Computed values

BaMg2As2O8 [R-3, #148], Mo_As, sublattice concentration 1/8
functional: r2SCAN+D3(BJ)-ATM
net spin moment of the cell: 1 μB

SrYBS4 [P21/m, #11], S_B (q = 0), supercell size: 28 atoms
functional: DFT (r2SCAN)
net spin moment of the cell: 1 μB
largest spin moment on one atom: 0.210 μB

RuTlF6 [R-3, #148], Pb_Ru, sublattice concentration 1/4
functional: DFT (r2SCAN)
net spin moment of the cell: 8 μB
largest spin moment on one atom: 1.784 μB

Al4B3P3As4 [R3m], neutral P vacancy (site 1 of 3), 56-atom cell
functional: DFT (PBEsol)
remark: doubtful: the moment doesn't fit the electron count, so bands are partly filled on this k-mesh
net spin moment of the cell: 1.828 μB
largest spin moment on one atom: 0.111 μB

CaMoSiO5 [C2/c, #15], In_Si, sublattice concentration 1/4
functional: DFT (PBEsol)
net spin moment of the cell: 7 μB
largest spin moment on one atom: 1.051 μB

In2Al3As4Sb [I-4m2], neutral Al-on-As antisite (site 1 of 2), 30-atom cell
functional: r2SCAN+D3(BJ)-ATM
remark: doubtful: the moment doesn't fit the electron count, so bands are partly filled on this k-mesh
net spin moment of the cell: 0.696 μB
largest spin moment on one atom: 0.089 μB

Ti2Fe2IrRhAl2 [P-4m2], neutral Ti-on-Rh antisite, 32-atom cell
functional: CAM-B3LYP
net spin moment of the cell: 1 μB
largest spin moment on one atom: 0.810 μB

BaBOF3 [P21/c], Se substituting for F (site 2 of 3), 1 in 24
functional: DFT (r2SCAN)
remark: doubtful: the cell isn't fully relaxed
net spin moment of the cell: 1 μB
largest spin moment on one atom: 0.744 μB

ScBiO3 [R-3, #148], V_Sc (q = 0), supercell size: 30 atoms
functional: DFT (r2SCAN)
net spin moment of the cell: 1.002 μB
largest spin moment on one atom: 0.172 μB

BaPdI4O12 [P1], F substituting for O (site 4 of 12), 8.33% F
functional: TASK
net spin moment of the cell: 0.999 μB
largest spin moment on one atom: 0.435 μB

WMo2Se2Te4 [P-6m2, #187], Bi_Te (site 2 of 2), sublattice concentration 1/16
functional: TM
remark: doubtful: the moment doesn't fit the electron count, so bands are partly filled on this k-mesh
net spin moment of the cell: 0.750 μB
largest spin moment on one atom: 0.110 μB

KNaTl2Br4 [P2/m], Cd substituting for Tl (site 1 of 2), 1 in 8
functional: DFT (r2SCAN)
net spin moment of the cell: 0.998 μB
largest spin moment on one atom: 0.324 μB